Simulation summary

According to PET-OMat-S (machine-learned potential), Rh on the Ti site in ramsdellite TiO2 [Pnma, No. 62] (1/8 substitution) has a substitution energy E_sub of 7.28 eV. According to PBEsol, the (001) surface of YPd2Ga [Pnma] (8.3 Å film) has a surface energy per unit area of 1.47 J m-2.